Simulation summary

Formula; Space group; System; Method; Remark; Result; experiment
B₄NPAs₂; P4̄2m, no. 111; -; WC; doubtful: the gap is so narrow that the bands may be inverted; m_h* (harmonic average over directions) 0.246 m_e; -
L12 PdCu₃; -; -; PET-OMAD-S (machine-learned potential); -; "G_Hill 55.69 GPa; Young's modulus (Voigt–Reuss–Hill average) 150.2 GPa; elastic stiffness coefficient c11 203.0 GPa; elastic stiffness coefficient c12 145.9 GPa; elastic stiffness coefficient c44 86.85 GPa; Voigt-Reuss-Hill Poisson ratio ν_VRH 0.348"; -
SrFeCO₂; P4/mmm, no. 123; under uniaxial strain of -4.5% in the [001] direction, other dimensions fixed; revTPSS; -; calculated E_gap 0.00 eV; -
Zn₂GeGa₅; P3m1, no. 156; -; DFT (PBEsol); -; E_f 0.11 eV/atom; -
Ga4AlPAs4; Cm; +1.5% biaxial strain in the (001) plane; DFT (PBE); -; m_h* (harmonic average over directions) 0.141 m_e; -
corundum-type divanadium trioxide; -; under uniaxial strain of +2% in the [11̄00] direction, other dimensions fixed; DFT (PBE); -; "average nearest-neighbor distance ⟨d_NN⟩ 1.980 Å; minimum first-shell distance around O 1.978 Å; distance from oxygen to the furthest atom in its first coordination sphere 2.066 Å"; -
B2 CoFe; Pm3̄m, no. 221; under uniaxial strain of -3% in the [110] direction, other dimensions fixed; RPBE; -; net magnetic moment μ 2.30 μ_B/atom; unstrained CoFe (Pm-3m): saturation moment per atom = 2.4 μB (nearly complete atomic order)
Ge2BiSbTe5; Cm; -1.5% biaxial strain in the (001) plane; DFT (r2SCAN); -; "strain energy per atom 4.253 meV atom⁻¹; average in-plane stress (tensile positive) -1.381 GPa"; -
Sn3Si5; Cm; -; PET-OMat-S (machine-learned potential); -; V/N 25.5 Å3/atom; -
Na₂CdCrF₇; Ima2, no. 46; -; PBE+U; -; E_f -2.88 eV/atom; -
Na₄GeO₃; Cc, no. 9; in the unit cell of Na₄SnO₃; DFT (PBEsol); -; calculated direct band gap 1.995 eV; -
MnFeCoNi; Pmm2, no. 25; -; DFT (r2SCAN); doubtful: it includes the strain energy of another functional's geometry; E_f 0.12 eV/atom; -
Ge₂SnTiO₆; P4mm, no. 99; -; PBE0; -; calculated E_gap 2.85 eV; -
Pt3Ni5Ge3Si5; Pm; +1% biaxial strain in the (001) plane; DFT (PBEsol); -; "distance from nickel to the furthest atom in its first coordination sphere 2.966 Å; ε_zz (z normal to the (001) plane) -1.116 %"; -
BiMn₂SbO₆; Cmcm, no. 63; -; PBE+U; -; V/N 16.1 Å3/atom; -
Ca₂BiNbO₆; Amm2, no. 38; -; SevenNet-0 (machine-learned potential); -; V/N 22.1 Å3/atom; -
B₆N₅As; Cm, no. 8; -; AM05; -; m_h* (harmonic average over directions) 0.293 m_e; -
HfTiS2Se2; -; sheet, +1% uniaxial strain along a shortest lattice vector; hybrid DFT (HSE06); -; electron affinity (EA) 5.13 eV; -
Ag3CuI4; P-43m; +0.8% biaxial strain in the (110) plane; DFT (PBE); -; electron effective mass m* 0.17 m_e; -
MnCoNi₂; F4̄3m, no. 216; -; PET-OMat-S (machine-learned potential); -; bulk elastic modulus 162 GPa; -
SiO2; P6222; -; B3LYP; -; calculated E_gap 7.76 eV; SiO2 (phase not stated): band gap = 9.0 eV (indirect)
TaWCN; Cm, no. 8; -; DFT (PBEsol); -; V/N 10.5 Å3/atom; -
InGaAl₃N₅; R3m, no. 160; +2% equibiaxial strain in (0001); DFT (PBE); -; electron effective mass m* 0.19 m_e; -
Mg₂CdZnO₄; Pm, no. 6; -2% equibiaxial strain in (001); DFT (PBEsol); -; lowest optical phonon frequency at Γ (imaginary shown as negative) 66.63 cm-1; -